{"compound": "Nb2Mo2CN3", "space_group": "P3m1", "method": "WC", "DOS near EF (about ±0.4 eV) [states/eV per atom]": 0.416}
{"compound": "monoclinic Ir4Rh", "space_group": "C2/m, no. 12", "system": "Pt replacing Rh (Pt_Rh), 1 in 6", "method": "HSE03", "DOS near EF (about ±0.4 eV) [states/eV per atom]": 0.828}
{"compound": "tetragonal Ba2AuIn3Al4", "space_group": "P-4m2, no. 115", "method": "DFT-PBEsol", "DOS near EF (about ±0.4 eV) [states/eV per atom]": 0.368}
{"compound": "trigonal Zr3CoPtNiAl3", "space_group": "P3, no. 143", "method": "DFT-HSE06", "remark": "doubtful: the average over energy may be far from the value at the Fermi level itself, and can even change the other way", "DOS near EF (about ±0.4 eV) [states/eV per atom]": 0.299}
{"compound": "orthorhombic SrCuMnSe3", "space_group": "Cmcm, no. 63", "method": "DFT-r2SCAN", "DOS near EF (about ±0.4 eV) [states/eV per atom]": 0.436, "spin polarization near the Fermi level [%]": 72.46, "largest local spin magnetic moment μ_spin [μB]": 4.242}
{"compound": "tetragonal Ta2Nb5Rh", "space_group": "I4/mmm, no. 139", "system": "neutral Ta vacancy (V_Ta), 32-atom cell", "method": "DFT-PBEsol", "DOS near EF (about ±0.4 eV) [states/eV per atom]": 0.913}
{"compound": "InSb-IV", "space_group": "Cmcm, no. 63", "system": "Hf replacing In (Hf_In) (site 1 of 2), 1 in 12", "method": "HSE12", "DOS near EF (about ±0.4 eV) [states/eV per atom]": 0.286}
{"compound": "cubic Ta15Ru", "space_group": "Pm-3m, no. 221", "system": "neutral O at an interstitial site (O_i), 32-atom cell", "method": "DFT-HSE06", "DOS near EF (about ±0.4 eV) [states/eV per atom]": 0.827}
{"compound": "Ge3C2", "space_group": "I-4m2", "system": "neutral Ge vacancy (site 4 of 4), 50-atom cell", "method": "DFT-r2SCAN", "DOS near EF (about ±0.4 eV) [states/eV per atom]": 0.002}
{"compound": "trigonal Hf3SSeTe4", "space_group": "P3m1, no. 156", "system": "neutral Hf vacancy (V_Hf) (next to 3 S), 36-atom cell", "method": "OFR2", "remark": "doubtful: the cell, or its vacuum, may be too small for this result", "DOS near EF (about ±0.4 eV) [states/eV per atom]": 0.209}
{"compound": "monoclinic Mo2ReSnS8", "space_group": "Cm, no. 8", "system": "vanadium replacing Mo, 1 in 4", "method": "DFT-HSE06", "DOS near EF (about ±0.4 eV) [states/eV per atom]": 0.138}
{"compound": "hexagonal Ca3FeN3", "space_group": "P63/m, no. 176", "system": "neutral Ca interstitial (Ca_i), 28-atom cell", "method": "DFT-PBEsol", "DOS near EF (about ±0.4 eV) [states/eV per atom]": 0.359, "cell spin magnetic moment [μB]": 0.000, "largest local spin magnetic moment μ_spin [μB]": 2.513}
{"compound": "HfSeTe", "space_group": "C2/m", "method": "DFT-r2SCAN", "remark": "doubtful: the average over energy may be far from the value at the Fermi level itself, and can even change the other way", "DOS near EF (about ±0.4 eV) [states/eV per atom]": 0.104}
{"compound": "orthorhombic TaNbWAl9", "space_group": "Fmm2, no. 42", "method": "HSEsol", "DOS near EF (about ±0.4 eV) [states/eV per atom]": 0.245}
{"compound": "L12 TiIr3", "space_group": "Pm-3m", "system": "Cr substituting for Ti, 1 in 8", "method": "TM", "DOS near EF (about ±0.4 eV) [states/eV per atom]": 0.667}
{"compound": "fluorite-type AuIn2", "system": "Ti replacing In (Ti_In), 12.5% Ti", "method": "DFT-r2SCAN", "DOS near EF (about ±0.4 eV) [states/eV per atom]": 0.475, "spin polarization near the Fermi level [%]": 19.53, "cell spin magnetic moment [μB]": 0.941, "largest local spin magnetic moment μ_spin [μB]": 0.775}
{"compound": "tetragonal YbOs2Si2", "space_group": "I4/mmm, no. 139", "system": "Ge replacing Si (Ge_Si), 1 in 10", "method": "DFT-r2SCAN", "DOS near EF (about ±0.4 eV) [states/eV per atom]": 0.438}
{"compound": "Rb2CaAgF6", "space_group": "P4/mmm", "system": "neutral Rb vacancy, 30-atom cell", "method": "N12", "DOS near EF (about ±0.4 eV) [states/eV per atom]": 0.242}
{"compound": "CsCl-type TiRu", "system": "Cd replacing Ru (Cd_Ru), 1 in 16", "method": "r2SCAN+SOC", "DOS near EF (about ±0.4 eV) [states/eV per atom]": 0.334}
{"compound": "orthorhombic SrMg4Ga2", "space_group": "Cmmm, no. 65", "method": "HISS", "DOS near EF (about ±0.4 eV) [states/eV per atom]": 0.322}
{"compound": "MgHfCuZn", "space_group": "F-43m", "method": "DFT-r2SCAN", "remark": "doubtful", "DOS near EF (about ±0.4 eV) [states/eV per atom]": 0.357}
{"compound": "D019 MoCo3", "space_group": "P63/mmc", "system": "Al substituting for Mo, 25% Al", "method": "SOGGA", "DOS near EF (about ±0.4 eV) [states/eV per atom]": 1.112, "cell spin magnetic moment [μB]": 0.000, "largest local spin magnetic moment μ_spin [μB]": 0.000}
{"compound": "cubic Fe2GaAl", "space_group": "Fm-3m, no. 225", "method": "SCAN+rVV10", "remark": "doubtful: the cells may be in different spin or electronic states, so their differences needn't come from the stated change", "DOS near EF (about ±0.4 eV) [states/eV per atom]": 0.993, "spin polarization near the Fermi level [%]": -76.91, "largest local spin magnetic moment μ_spin [μB]": 0.837}
{"compound": "Ti4Nb3N7", "space_group": "C2/m", "system": "neutral N vacancy (site 4 of 4), 42-atom cell", "method": "DFT-r2SCAN", "DOS near EF (about ±0.4 eV) [states/eV per atom]": 0.377}
{"compound": "Cd2SnSiAs4", "space_group": "I-42m", "system": "Ga substituting for Cd, 1 in 8", "method": "mBEEF", "DOS near EF (about ±0.4 eV) [states/eV per atom]": 0.135}
{"compound": "tetragonal Fe9Co2Pt", "space_group": "P4/mmm, no. 123", "method": "DFT-PBEsol", "DOS near EF (about ±0.4 eV) [states/eV per atom]": 0.767, "spin polarization near the Fermi level [%]": -19.07, "largest local spin magnetic moment μ_spin [μB]": 2.725}
{"compound": "orthorhombic Hf2B3", "space_group": "Cmcm, no. 63", "method": "BEEF-vdW", "DOS near EF (about ±0.4 eV) [states/eV per atom]": 0.309}
{"compound": "BaCa3Al8", "space_group": "Cm", "system": "Zn substituting for Al (site 2 of 4), 1 in 24", "method": "DFT-HSE06", "DOS near EF (about ±0.4 eV) [states/eV per atom]": 0.439}
{"compound": "orthorhombic Mg2RhIn", "space_group": "Cmcm, no. 63", "method": "AM05", "DOS near EF (about ±0.4 eV) [states/eV per atom]": 0.432, "enthalpy of mixing ΔH_mix from the P63/mmc end members Rh3In and Mg3In [meV per atom]": -202.6}
{"compound": "tetragonal Co2B", "space_group": "I4/mcm, no. 140", "system": "Ag replacing Co (Ag_Co), 1 in 16", "method": "DFT-HSE06", "remark": "doubtful: the cell isn't fully relaxed", "DOS near EF (about ±0.4 eV) [states/eV per atom]": 0.203, "spin polarization near the Fermi level [%]": 6.73, "cell spin magnetic moment [μB]": 21.97, "largest local spin magnetic moment μ_spin [μB]": 1.889}
{"compound": "cubic Pd13Te3", "space_group": "Fd-3m, no. 227", "method": "DFT (LDA)", "DOS near EF (about ±0.4 eV) [states/eV per atom]": 0.561}
{"compound": "tetragonal Y2HfPt3Si4", "space_group": "P-4m2, no. 115", "method": "r2SCAN+SOC", "DOS near EF (about ±0.4 eV) [states/eV per atom]": 0.313}